Q: What does DFT (r2SCAN) give for the (201) surface of Fe5O7 (space group C2/m) (ending in half a plane of O over FeO)?
A: The surface energy γ is 1.42 J m⁻².

Task: estimate the DFT (r2SCAN) result for the (100) surface of type-II clathrate Ge (space group Fd-3m) (ending in 2 Ge over 4 Ge).
Answer: surface energy γ 0.97 J m⁻²
Experiment gives Ge (phase not stated) a surface energy of 0.76 J/m² (single crystal, (111) face, 1209 K).

Q: What does DFT (r2SCAN) give for a (121)-oriented Mg2SiSe4 surface (space group Pnma, orthorhombic) (Se termination above 2 Se)?
A: The surface energy γ is 0.43 J m⁻².

Task: estimate the DFT (r2SCAN) result for the (010) surface of Li3Sr2NbN4 (space group Pnnm) (ending in half a plane of N over half a plane of Sr, half a plane of N and Li2Nb).
Answer: surface energy γ 1.28 J m⁻²

Q: What does DFT (r2SCAN) give for a (0001)-oriented Ga3Ti5 surface (space group P63/mcm, hexagonal) (half a plane of Ti termination above Ti3Ga3)?
A: The surface energy γ is 1.84 J m⁻².

Task: estimate the DFT (r2SCAN) result for a (21-30)-oriented SnCuTm surface (space group P63/mmc, hexagonal) (half a plane of Tm termination above CuSn).
Answer: surface energy γ 1.42 J m⁻²

Task: estimate the DFT (r2SCAN) result for a (10-1)-oriented CsLaS2O8 surface (space group P21/c, monoclinic) (Cs (out of CsLaO) termination above O, O, O, S, LaO (out of CsLaO) and 2 O).
Answer: surface energy γ 0.30 J m⁻²

Task: estimate the DFT (r2SCAN) result for a (101)-oriented Fe4MnSiB2 surface (space group I4/mcm, tetragonal) (half a plane of Si termination above Fe).
Answer: surface energy γ 2.61 J m⁻²

Task: estimate the DFT (r2SCAN) result for a (100)-oriented Mo2Er2C3 surface (space group C2/m, monoclinic) (half a plane of C termination above Er).
Answer: surface energy γ 2.46 J m⁻²

Task: estimate the r²SCAN+rVV10 result for a (0001)-oriented PdBaSb surface (space group P-6m2, hexagonal) (half a plane of Ba termination above PdSb).
Answer: surface energy γ 0.99 J m⁻²

Q: What does DFT (r2SCAN) give for the (010) surface of La8Nb7O22 (space group Ccc2) (ending in NbO2 over La2O2)?
A: The surface energy γ is 1.56 J m⁻².

Task: estimate the DFT (r2SCAN) result for a (001)-oriented In3CuP2S2 surface (space group P-4m2, tetragonal) (half a plane of Cu termination above S).
Answer: surface energy γ 0.28 J m⁻²